Calculated properties

- initially clean Cu(110) after adsorption of 2.8 H atoms per nm², 0.72 nm² surface cell: r2SCAN+rVV10 (remark: from a provisional projection) mean ICOHP of the intact Cu–Cu back bonds before modification, for surface Cu bonded to 1 H of the added atoms -0.88 eV, mean ICOHP of remaining copper–copper back bonds after the modification at surface Cu attached to 1 added H -0.81 eV